Computed values

Calculations on Si₃H₈ adsorbed on the Si-terminated TiSi(210) surface (b < c < a) with rev-vdW-DF2 (remark: an adsorbate has partly split) yield a d_min(Si–Ti), adsorbate Si to surface Ti of 2.64 Å, a shortest bond from adsorbate Si to surface Si of 2.84 Å, a d_min(H–Ti), adsorbate H to surface Ti of 1.87 Å, a r_max(Si–H), adsorbate-internal bonds of 1.61 Å and a length of the longest Si-Si bond within the adsorbed species of 2.69 Å.
With r2SCAN, we obtain for an In atom (bonded to 6 O; 2.69 Å from the defect) at an O vacancy (charge +2; the missing O was bonded to 1 In and 2 Ga; nearest metals Ga at 1.9 Å, Ga at 2.2 Å, In at 2.7 Å, Ga at 3.2 Å and Zn at 3.5 Å) in low-density a-InGaZnO₄ model with ρ = 5.24 g·cm⁻³ (remark: such values missed their lab check, which had only other elements; a learned potential made the glass) a ¹¹⁵In quadrupolar coupling constant C_Q of 314 MHz and a ηQ of 0.53.
Calculations on the reaction Br* + H* → HBr(g) (recombinative desorption) at two neighbouring atoms of a step's edge (C-Br and C-H) on stepped 4H-SiC(0001) surface with bilayer steps, H-terminated except at the reaction site (slab model with a 2.62 nm² lateral cell) with r2SCAN+rVV10 (remark: this method missed its lab check on barriers; a spin crossing wasn't calculated; no saddle was found) yield a forward reaction barrier, Ea,fwd of 3.08 eV.
With ωB97X-D3(BJ), we obtain for gaseous AsO⁺ (singlet, cation of: arsenic monoxide) a q_Hirshfeld(As) of 1.11 e and a q_Hirshfeld(O) of -0.11 e.
With r2SCAN+rVV10, we obtain for the reaction Ru(tmm)(CO)3 → Ru(tmm)(CO)2* + CO (Ru(tmm)(CO)3 = tricarbonyl(trimethylenemethane)ruthenium) at a full inhibitor layer of bis(dimethylamino)dimethylsilane (bound by SiMe2(NMe2)2 + H* → SiC4H12N* + C2H7N; 1.7 per nm²), less one molecule per cell, on amorphous HfO2 with 6.7 OH per nm² (1.19 nm² cell) (remark: a spectator ligand has slipped on or left its metal; one patch of a glass that a learned potential made) a dTS(Ru–O), reacting atoms of 2.30 Å and a dTS(Ru–C), reacting atoms of 2.91 Å.
With transition-state theory on rev-vdW-DF2//r2SCAN+rVV10, we obtain for the reaction O-H* + O-SiH2(NHtBu)* → (O)2SiH2* + tBuNH2 (later ligand exchange; following O-H* + SiH2(NHtBu)2 → O-SiH2(NHtBu)* + tBuNH2; the grafted Si is bonded to one O of the surface) on hydroxylated (0001) surface of α-Al₂O₃ with a bridging OH density of 15.3 nm⁻² (slab model with a 1.37 nm² lateral cell) (remark: r2SCAN+rVV10 missed its lab check on barriers; a higher saddle may lie on the way) a log10 k (k in s⁻¹) at 100 °C of 3.0, a log10 k (k in s⁻¹) at 200 °C of 4.9, a log10 k (k in s⁻¹) at 300 °C of 6.2 and a log10 k (k in s⁻¹) at 400 °C of 7.1.
With HISS, we obtain for potassium in an interstitial position (Kᵢ) in quartz (SiO₂) (space group P3₂21) (spin-polarized, total moment 0 μB at charge state +1 and 1 μB at charge state 0) (remark: one charge is never the lowest (negative U); one vibration describes it poorly; from an extrapolated curve; such barriers missed their lab check, and real ones can be far lower) an Eb,n (classical, CC diagram, q = +1 before capture) of 0.81 eV, a Marcus-theory energy barrier to electron capture, initial charge +1 of 0.66 eV and a ΔEb for h⁺ capture (Marcus), initial charge state 0 of 1.44 eV.
Calculations on the monoclinic P21/c phase of HfO₂ with 6.25 cat.% Sn and an uncompensated O-vacancy site fraction of 1.56% (zero pressure, one Hf₃₀Sn₂O₆₃ SQS) with r2SCAN (remark: not checked against measurements) yield a min(apc, bpc, cpc) of 5.105 Å, an intermediate pseudocubic lattice constant of 5.177 Å and a longest pseudocubic lattice constant of 5.304 Å.
Calculations on Pt ad-cluster of 6 atoms on W(110) (most stable structure that is 3D or stands on the surface) with r2SCAN+rVV10 yield a smallest Pt-Pt separation within the cluster of 2.56 Å, a closest contact with a surface W atom of 2.51 Å, a cluster charge by Bader (QTAIM) partitioning of -3.73 e, a net Hirshfeld spin moment of the cluster of 0.0 μ_B and a cluster adhesion energy referenced to the unrelaxed gas-phase cluster in its supported shape (positive means bound) of 25.91 eV.
Calculations on the reaction Mo(CO)6 → Mo(CO)5* + CO on Si(100)-(2×1):Cl with one Cl per dimer atom (1.18 nm² of surface per supercell) with HSE06-D3(BJ)//r2SCAN+rVV10 with a ωB97M-V cluster correction (remark: not checked against measurements) yield a ΔEr for forming the adsorbed products from the non-interacting reactants of 0.58 eV, a ΔE, separated reactants → separated products of 0.73 eV and an energy cost of desorbing the volatile by-product of 0.15 eV.
With ωB97X-D3(BJ), we obtain for gaseous Ru(CO)(PH3) (name: carbonyl(phosphine)ruthenium) (remark: a ground state's spin is unsure) a q_Hirshfeld(Ru) of 0.05 e, a charge on the carbonyl ligand from Hirshfeld population analysis of -0.17 e, a phosphine ligand charge (Hirshfeld) of 0.12 e, a Hirshfeld Nα − Nβ for the Ru atom of 1.94, a Hirshfeld spin population on the carbonyl ligand of 0.01 and a Hirshfeld spin population of the coordinated phosphine of 0.05.
Calculations on a substitutional arsenic impurity at the indium site (AsIn) in bixbyite In₂O₃ (space group Ia-3) (charge +2, on the In site with 6 O at 2.18 Å, atom: In with 6 O at 2.10 to 2.35 Å, 3.3 Å from the defect) with PBEsol ΔSCF on r2SCAN geometries (remark: such values missed their lab check, which had only other elements) yield an In 3d core-level shift relative to the same site in the perfect crystal of 0.81 eV and an In 3d BE shift referenced to the mean over In sites in the pristine host of 0.82 eV.